DFT results

rhombohedral ScCoLuSbI<sub>2</sub> in R3m / r2SCAN+rVV10 / calculated band gap 0.76 eV